gallium(III) oxide (Ga2O3) [R-3, No. 148] | GW (G0W0@PBE) | computed electronic band gap: 4.57 eV [expt.: Ga2O3 (β): band gap 4.6 eV (bulk sample, REELS)]
Mo2 P4 Ta1 W1 [Cm, No. 8], neutral P-site vacancy (next to 3 Mo, 1 Ta and 2 W), 24-atom cell, μ_i = μ_i(pure element) | PBE | defect formation enthalpy ΔH_f: 3.15 eV
β-Ge3N4 [P63/m], neutral Ge interstitial, 42-atom cell | PBEsol0 (remark: doubtful: the moment doesn't fit the electron count, so bands are partly filled on this k-mesh) | computed largest spacing between adjacent energy levels near the Fermi level: 2.193 eV | computed ε(lowest unoccupied) − ε(highest occupied): 0.000 eV | total magnetic moment per cell: 1.5 μ_B | largest local spin magnetic moment μ_spin: 0.476 μ_B
Al1 As1 Cr2 [P2_1, No. 4] | PBEsol | minimum distance between any two atoms: 2.318 Å
(11-20) S1 Se1 Zn2 surface [P3m1, No. 156], 3.9 Å slab | HSE06@PBE | ionization energy: 6.95 eV
(110) Na1 Pd2 Sc1 surface [P4/mmm, No. 123], 9.1 Å slab | PET-OMAD-S (machine-learned potential) | surface energy: 0.92 J/m2
(11-20) As1 O6 Pb1 Sb1 surface [P312, No. 149], 10.4 Å slab | HSE06@PBE | electron affinity χ: 4.42 eV
Mo1 S6 W2 [Cm, No. 8], two-dimensional (2D) nanosheet, 2-layer stack | LDA | computed electronic band gap: 1.26 eV
ScInN2 [R-3m], neutral Sc vacancy, 28-atom cell, from the pure elements | PBE+rVV10L (remark: doubtful: it includes the strain energy of another functional's geometry) | defect formation enthalpy ΔH_f: 8.76 eV
Ag5 O6 Pb2 [P-31m, No. 162], N replacing O, 5.56% N-doped | PBEsol | DOS near E_F (about ±0.4 eV): 0.093 states/eV per atom
(001) Ba1 S3 Se1 surface [P2_1/m, No. 11], 20.4 Å slab | PBE0@PBE | computed min. direct gap: 2.622 eV
ilmenite NaSbO3 [R-3] | HSE06@PBE | computed electronic band gap: 4.68 eV [expt.: band gap 3.6 eV (ilmenite)]
HZO (HfZrO4) [I4_1/a, No. 88], (110) surface plane, 7.1 Å slab | PBEsol | ionization energy: 5.85 eV
(11-20) CuPt-ordered InGaAs2 surface [R3m, No. 160], 10.6 Å slab | LDA | electron affinity χ: 4.23 eV
Cu1 La2 Pd1 Sb4 [P-4m2, No. 115], neutral La-on-Pd antisite, 32-atom cell, μ_i = μ_i(pure element) | PET-OMAD-S (machine-learned potential) | defect formation enthalpy ΔH_f: 0.85 eV
B2NP [R3m], (11-20) surface, 8.6 Å film | SCAN (remark: doubtful: it includes the strain energy of another functional's geometry) | surface energy: 0.47 J/m2